{"formula": "Mo 2-mer on Si(111) with a complete CH3 termination of one CH3 on every top Si atom", "case": "most stable horizontal arrangement", "xc": "r2SCAN+rVV10", "shortest Mo-Mo distance in the cluster [angstrom]": 2.01, "shortest interatomic distance to H in the surface [angstrom]": 2.62, "overall charge state of the cluster from Bader charge analysis [e]": 0.07, "net Hirshfeld spin moment of the cluster [μ_B]": 0.0, "cluster adhesion energy referenced to the unrelaxed gas-phase cluster in its supported shape (positive means bound) [eV]": 0.37}
{"formula": "Mo_3 on clean RuO2(110)", "case": "most stable horizontal arrangement", "xc": "DFT (PBEsol)", "remark": "the slab's magnetism may be an artefact", "shortest Mo-Mo distance in the cluster [angstrom]": 2.52, "shortest interatomic distance to O in the surface [angstrom]": 1.81, "overall charge state of the cluster from Bader charge analysis [e]": 3.63, "net Hirshfeld spin moment of the cluster [μ_B]": 0.6, "cluster adhesion energy referenced to the unrelaxed gas-phase cluster in its supported shape (positive means bound) [eV]": 15.00}
{"formula": "Mo6/MoS2 monolayer, freestanding, with 1 in 16 top S atoms vacant", "case": "energetically best mounded or standing shape", "xc": "r2SCAN+rVV10", "remark": "the program warned about an electronic state", "shortest Mo-Mo distance in the cluster [angstrom]": 2.19, "shortest interatomic distance to S in the surface [angstrom]": 2.42, "overall charge state of the cluster from Bader charge analysis [e]": 1.85, "net Hirshfeld spin moment of the cluster [μ_B]": 1.2, "cluster adhesion energy referenced to the unrelaxed gas-phase cluster in its supported shape (positive means bound) [eV]": 9.02}
{"formula": "a 3-atom Mo cluster on Ag(111)", "case": "lowest flat-lying form", "xc": "r2SCAN+rVV10", "shortest Mo-Mo distance in the cluster [angstrom]": 2.25, "shortest interatomic distance to Ag in the surface [angstrom]": 2.78, "overall charge state of the cluster from Bader charge analysis [e]": 0.86, "net Hirshfeld spin moment of the cluster [μ_B]": 0.0, "cluster adhesion energy referenced to the unrelaxed gas-phase cluster in its supported shape (positive means bound) [eV]": 5.85}
{"formula": "molybdenum cluster containing 3 atoms, supported on tungsten(110)", "case": "most stable horizontal arrangement", "xc": "r2SCAN+rVV10", "shortest Mo-Mo distance in the cluster [angstrom]": 2.60, "shortest interatomic distance to W in the surface [angstrom]": 2.47, "overall charge state of the cluster from Bader charge analysis [e]": -0.24, "net Hirshfeld spin moment of the cluster [μ_B]": 0.0, "cluster adhesion energy referenced to the unrelaxed gas-phase cluster in its supported shape (positive means bound) [eV]": 12.96}
{"formula": "Mo_4 on a bare (110)-oriented rutile TiO2 substrate", "case": "energetically best mounded or standing shape", "xc": "r2SCAN+rVV10", "remark": "depends on the slab's thickness", "shortest Mo-Mo distance in the cluster [angstrom]": 2.18, "shortest interatomic distance to O in the surface [angstrom]": 2.05, "overall charge state of the cluster from Bader charge analysis [e]": 2.14, "net Hirshfeld spin moment of the cluster [μ_B]": 0.0, "cluster adhesion energy referenced to the unrelaxed gas-phase cluster in its supported shape (positive means bound) [eV]": 7.77}
{"formula": "adsorbed Mo2 cluster on the basal plane of monolayer 1T-HfS2", "case": "energetically best mounded or standing shape", "xc": "r2SCAN+rVV10", "shortest Mo-Mo distance in the cluster [angstrom]": 2.12, "shortest interatomic distance to S in the surface [angstrom]": 2.38, "overall charge state of the cluster from Bader charge analysis [e]": 0.87, "net Hirshfeld spin moment of the cluster [μ_B]": 2.4, "cluster adhesion energy referenced to the unrelaxed gas-phase cluster in its supported shape (positive means bound) [eV]": 2.66}
{"formula": "Mo cluster of 2 atoms on the hydroxylated α-Al2O3(0001) surface, with 15.3 bridging OH per nm²", "case": "most stable horizontal arrangement", "xc": "r2SCAN+rVV10", "remark": "the flat form isn't level", "shortest Mo-Mo distance in the cluster [angstrom]": 2.01, "shortest interatomic distance to O in the surface [angstrom]": 2.27, "overall charge state of the cluster from Bader charge analysis [e]": 0.07, "net Hirshfeld spin moment of the cluster [μ_B]": 0.1, "cluster adhesion energy referenced to the unrelaxed gas-phase cluster in its supported shape (positive means bound) [eV]": 1.13}
{"formula": "Mo_4 on clean NiAl(110)", "case": "energetically best mounded or standing shape", "xc": "r2SCAN+rVV10", "shortest Mo-Mo distance in the cluster [angstrom]": 2.11, "shortest interatomic distance to Ni in the surface [angstrom]": 2.49, "overall charge state of the cluster from Bader charge analysis [e]": -0.02, "net Hirshfeld spin moment of the cluster [μ_B]": 0.5, "cluster adhesion energy referenced to the unrelaxed gas-phase cluster in its supported shape (positive means bound) [eV]": 8.29}
{"formula": "supported Mo_3 cluster on a single layer of WS2", "case": "most stable horizontal arrangement", "xc": "r2SCAN+rVV10", "remark": "the flat form isn't level", "shortest Mo-Mo distance in the cluster [angstrom]": 2.07, "shortest interatomic distance to S in the surface [angstrom]": 2.31, "overall charge state of the cluster from Bader charge analysis [e]": 1.26, "net Hirshfeld spin moment of the cluster [μ_B]": 1.4, "cluster adhesion energy referenced to the unrelaxed gas-phase cluster in its supported shape (positive means bound) [eV]": 2.92}
{"formula": "6-atom Mo cluster on TiN(111) terminated by a complete NH layer at the positions of the next N layer", "case": "most stable horizontal arrangement", "xc": "r2SCAN+rVV10", "remark": "an idealized termination", "shortest Mo-Mo distance in the cluster [angstrom]": 2.14, "shortest interatomic distance to N in the surface [angstrom]": 2.07, "overall charge state of the cluster from Bader charge analysis [e]": 1.97, "net Hirshfeld spin moment of the cluster [μ_B]": 0.7, "cluster adhesion energy referenced to the unrelaxed gas-phase cluster in its supported shape (positive means bound) [eV]": 3.97}
{"formula": "Mo_3 adsorbed on a 2D h-BN monolayer", "case": "energetically best mounded or standing shape", "xc": "r2SCAN+rVV10", "shortest Mo-Mo distance in the cluster [angstrom]": 2.06, "shortest interatomic distance to B in the surface [angstrom]": 2.41, "overall charge state of the cluster from Bader charge analysis [e]": 0.25, "net Hirshfeld spin moment of the cluster [μ_B]": 1.7, "cluster adhesion energy referenced to the unrelaxed gas-phase cluster in its supported shape (positive means bound) [eV]": 1.18}
{"formula": "adsorbed Mo3 cluster on the basal plane of monolayer 1T-PtSe2", "case": "energetically best mounded or standing shape", "xc": "r2SCAN+rVV10", "remark": "a lower structure may have been missed", "shortest Mo-Mo distance in the cluster [angstrom]": 2.07, "shortest interatomic distance to Se in the surface [angstrom]": 2.47, "overall charge state of the cluster from Bader charge analysis [e]": 1.07, "net Hirshfeld spin moment of the cluster [μ_B]": 0.1, "cluster adhesion energy referenced to the unrelaxed gas-phase cluster in its supported shape (positive means bound) [eV]": 3.96}
{"formula": "a 2-atom Mo cluster on α-cristobalite SiO2(101) with 4.9 F per nm²", "case": "lowest heaped or upright form", "xc": "r2SCAN+rVV10", "shortest Mo-Mo distance in the cluster [angstrom]": 2.00, "shortest interatomic distance to O in the surface [angstrom]": 3.09, "overall charge state of the cluster from Bader charge analysis [e]": 0.11, "net Hirshfeld spin moment of the cluster [μ_B]": 0.1, "cluster adhesion energy referenced to the unrelaxed gas-phase cluster in its supported shape (positive means bound) [eV]": 0.26}
{"formula": "a 4-atom Mo cluster on bare monoclinic HfO2(-111)", "case": "lowest flat-lying form", "xc": "r2SCAN+rVV10", "shortest Mo-Mo distance in the cluster [angstrom]": 2.21, "shortest interatomic distance to O in the surface [angstrom]": 2.12, "overall charge state of the cluster from Bader charge analysis [e]": 0.82, "net Hirshfeld spin moment of the cluster [μ_B]": 0.0, "cluster adhesion energy referenced to the unrelaxed gas-phase cluster in its supported shape (positive means bound) [eV]": 6.26}
{"formula": "a 3-atom Mo cluster on Ir(111)", "case": "lowest flat-lying form", "xc": "r2SCAN+rVV10", "shortest Mo-Mo distance in the cluster [angstrom]": 2.46, "shortest interatomic distance to Ir in the surface [angstrom]": 2.51, "overall charge state of the cluster from Bader charge analysis [e]": 1.64, "net Hirshfeld spin moment of the cluster [μ_B]": 0.0, "cluster adhesion energy referenced to the unrelaxed gas-phase cluster in its supported shape (positive means bound) [eV]": 12.19}
{"formula": "supported Mo_5 cluster on bare β-phase Si3N4(0001)", "case": "most stable horizontal arrangement", "xc": "r2SCAN+rVV10", "remark": "the surface is metastable, as it has a lower form; the flat form isn't level", "shortest Mo-Mo distance in the cluster [angstrom]": 2.32, "shortest interatomic distance to N in the surface [angstrom]": 2.00, "overall charge state of the cluster from Bader charge analysis [e]": 3.70, "net Hirshfeld spin moment of the cluster [μ_B]": 5.4, "cluster adhesion energy referenced to the unrelaxed gas-phase cluster in its supported shape (positive means bound) [eV]": 19.45}
{"formula": "a 3-atom Mo cluster on bare Si0.5Ge0.5(100), with buckled dimers (p(2×2))", "case": "lowest heaped or upright form", "xc": "r2SCAN+rVV10", "remark": "may include a change of the surface itself; an atom lies within the surface", "shortest Mo-Mo distance in the cluster [angstrom]": 2.23, "shortest interatomic distance to Si in the surface [angstrom]": 2.50, "overall charge state of the cluster from Bader charge analysis [e]": 1.18, "net Hirshfeld spin moment of the cluster [μ_B]": 0.1, "cluster adhesion energy referenced to the unrelaxed gas-phase cluster in its supported shape (positive means bound) [eV]": 9.23}